r2SCAN+rVV10//rev-vdW-DF2 predicts that COOH(ads) on CH<sub>2</sub>CHCH<sub>2</sub>-precovered Rh(211) with a CH<sub>2</sub>CHCH<sub>2</sub> areal density of 2.8 × 10^14 cm⁻² (slab area 1.07 × 10⁻¹⁴ cm² per cell) (remark: the same calculation in rev-vdW-DF2 missed its lab check on clean surfaces; the slab's lower magnetic state isn't used) has a formation energy referenced to gas-phase H<sub>2</sub>O, CH<sub>4</sub> and H<sub>2</sub> of 1.24 eV and an adsorption energy relative to that on the clean surface (positive = destabilized) of 0.18 eV.
rev-vdW-DF2 gives the CH<sub>3</sub>CHI adsorbate on Ir(111) with an existing adlayer of 1.9 C5H4Me per nm² (slab area 1.61 × 10⁻¹⁴ cm² per cell) (remark: this method missed its lab check on clean surfaces) a formation energy referenced to gas-phase CH<sub>4</sub>, HI and H<sub>2</sub> of 0.55 eV.
r2SCAN+rVV10//rev-vdW-DF2 gives atomic Ti adsorbed on Al-terminated γ-TiAl(110) precovered with 17.5 Al per nm² (slab area 1.37 × 10⁻¹⁴ cm² per cell) (remark: the same calculation in rev-vdW-DF2 missed its lab check on clean surfaces; the slab's lower magnetic state isn't used) a ΔE<sub>form</sub> vs. Ti(s) of 0.82 eV.
RPBE//rev-vdW-DF2 predicts that AlH(CH<sub>3</sub>) adsorbed on Al-terminated RuAl(100) carrying 2.5 preadsorbed C2H5C5H4 per nm² (slab area 1.61 × 10⁻¹⁴ cm² per cell) (remark: the same calculation in rev-vdW-DF2 missed its lab check on clean surfaces; the layer rearranges into a higher form than its reference, and a lower one may exist; the search may have missed a lower arrangement of the layer) has an E<sub>form</sub> (ref. Al(s), CH<sub>4</sub>(g)) of 1.27 eV.
r²SCAN predicts that missing O atom near the interface of amorphous ZrO<sub>2</sub> with amorphous SiO<sub>2</sub> (2.0 Å from interface 2 on the amorphous ZrO<sub>2</sub> side, bonded to 3 Zr atoms, E<sub>F</sub> at the valence-band top of amorphous ZrO<sub>2</sub>, relative to molecular O<sub>2</sub>) (remark: one site in one model; not converged with the cell's size; not checked against measurements) has an E<sub>f</sub> (q = +1) of 2.24 eV.
RPBE//rev-vdW-DF2 predicts that SiHBr on Si-terminated Mo<sub>5</sub>Si<sub>3</sub>(110) (remark: the same calculation in rev-vdW-DF2 missed its lab check) has a formation energy referenced to gas-phase SiH<sub>4</sub>, HBr and H<sub>2</sub> of -1.19 eV.
r2SCAN+rVV10//rev-vdW-DF2 predicts that C(ads) on CoAl(110) with Al/Co termination and 6.6 O(ads) per nm² already present (slab area 0.91 × 10⁻¹⁴ cm² per cell) (remark: the same calculation in rev-vdW-DF2 missed its lab check on clean surfaces; the energy of spin polarization is rev-vdW-DF2's; the slab's lower magnetic state isn't used) has a reaction energy of formation from gaseous CH<sub>4</sub> and gaseous H<sub>2</sub> of 1.46 eV and an adsorption energy relative to that on the clean surface (positive = destabilized) of -0.04 eV.
HSE06+D3(BJ) gives the oxygen vacancy (V_O) close to the interface of SnO(001) with amorphous Al<sub>2</sub>O<sub>3</sub> (3.8 Å from interface 2 on the amorphous Al<sub>2</sub>O<sub>3</sub> side, site bound to 3 Al, Fermi energy at the SnO valence band edge, chemical potential from molecular O<sub>2</sub>) (remark: one site in one model; not checked against measurements) an E<sub>f</sub> (q = +1) of 7.09 eV and an E<sub>f</sub> (q = 0) of 6.77 eV.
HSE predicts that interstitial H in amorphous In-Ga-Sn-Zn oxide (In:Ga:Sn:Zn = 2:1:1:2) (mean over 3 sites with 2 Zn around the site, Fermi level at the conduction band minimum, against ½H2) (remark: a learned potential made the glass; not checked against measurements) has a formation energy of the defect with charge -1 (non-hydride configurations excluded at charge -1) of 1.51 eV.
HISS predicts that near-interface O vacancy in HfO<sub>2</sub>/GaN(0001) (N-face (000-1) GaN/a-HfO<sub>2</sub> interface 2, site 1.5 Å into the HfO<sub>2</sub>, bonded to 3 Hf, E<sub>F</sub> = E<sub>VBM</sub> of GaN, μ from O<sub>2</sub> molecules) (remark: one site in one model; a nearby site is lower; a lower state of another sort isn't counted; the defect moves or rebonds away from this site; a lower structure may be missing; not checked against measurements) has an E<sub>f</sub> (q = +2) of 3.15 eV.
RPBE//rev-vdW-DF2 predicts that Al(CH3)2 adsorbed on Al/Rh-terminated RhAl(110) precovered with 7.9 CH3 per nm² (1.01 nm² cell) (remark: the same calculation in rev-vdW-DF2 missed its lab check on clean surfaces) has a formation energy with Al(s), CH<sub>4</sub>(g) and H<sub>2</sub>(g) as reference states of 2.55 eV and an adsorption energy relative to that on the clean surface (positive = destabilized) of 1.93 eV.
optB88-vdW//rev-vdW-DF2 gives SiCl on Ni-terminated δ-Ni<sub>2</sub>Si(100) (b < a < c setting) with 15.3 Si nm⁻² preadsorbed (slab area 1.05 × 10⁻¹⁴ cm² per cell) (remark: the same calculation in rev-vdW-DF2 missed its lab check on clean surfaces; the surface itself rearranges) a formation energy referenced to gas-phase SiH<sub>4</sub>, HCl and H<sub>2</sub> of -1.12 eV and an adsorption energy relative to that on the clean surface (positive = destabilized) of 0.54 eV.